We ran PBEsol on a (100) slab of Ba5Mg in C2/m (20.5 Å film) and found that its surface energy is 0.4 J/m2.

We ran PBEsol on the (110) surface of ZrTaC in C2/m (6.1 Å film) and found that its surface energy is 3.0 J/m2.